Calculated properties

rev-vdW-DF2 predicts that CH3CH2CH2CH3* → CH3CH2CH2CH2* + H* on Al/Sc-terminated Al3Sc(111) (remark: this method missed its lab check) has an activation energy (Ea) relative to the adsorbed reactant state of 1.27 eV and an apparent activation barrier, referenced to the gas-phase reactant of 0.84 eV.

r²SCAN+rVV10//rev-vdW-DF2 predicts that the CH3CH(CH3)CH3* → CH3CH(CH2)CH3* + H* step on the Al-terminated γ-TiAl(110) slab (remark: the same calculation in rev-vdW-DF2 missed its lab check; the slab's lower magnetic state isn't used) has an activation energy (Ea) relative to the adsorbed reactant state of 1.58 eV and an apparent activation barrier, referenced to the gas-phase reactant of 1.27 eV.

RPBE//rev-vdW-DF2 gives bond scission in CHCCH* to give CHC* and CH* on the NiSi(111) slab terminated by Ni and Si and precovered with silicon at 10.4 atoms/nm² (1.16 nm² cell) (remark: the surface itself rearranges) an activation energy (Ea) relative to the adsorbed reactant state of 2.13 eV, a reverse reaction barrier with respect to separately adsorbed products of 2.22 eV and a ΔEa,app (covered − clean), with gas-phase reference states of 0.32 eV.

optB88-vdW//rev-vdW-DF2 gives the dissociation of adsorbed RuCl4 into adsorbed RuCl3 and adsorbed Cl on the Ru/Si-terminated (110) surface of CsCl-type RuSi (remark: the same calculation in rev-vdW-DF2 missed its lab check; further bonds break past the saddle) an activation energy (Ea) relative to the adsorbed reactant state of 0.39 eV and an apparent activation barrier, referenced to the gas-phase reactant of -3.88 eV.

r²SCAN+rVV10//rev-vdW-DF2 gives HCOOH* → COOH* + H* on Mo(321) (remark: the same calculation in rev-vdW-DF2 missed its lab check) an activation energy (Ea) relative to the adsorbed reactant state of 0.30 eV and an apparent activation barrier, referenced to the gas-phase reactant of -1.75 eV.

optB88-vdW//rev-vdW-DF2 predicts that N2H4* → NH2NH* + H* on Ru(0001) (remark: the same calculation in rev-vdW-DF2 missed its lab check) has an activation energy (Ea) relative to the adsorbed reactant state of 0.90 eV and an apparent activation barrier, referenced to the gas-phase reactant of -0.78 eV.

rev-vdW-DF2 gives the reaction WBr* → W* + Br* on Si-terminated tetragonal WSi2(112) (remark: this method missed its lab check) an activation energy (Ea) relative to the adsorbed reactant state of 1.19 eV.

rev-vdW-DF2 predicts that *Al(CH3)Cl2 → *Al(CH3)Cl + *Cl on RuAl(100) (Al-terminated) (remark: this method missed its lab check) has an activation energy (Ea) relative to the adsorbed reactant state of 0.53 eV and an apparent activation barrier, referenced to the gas-phase reactant of -1.67 eV.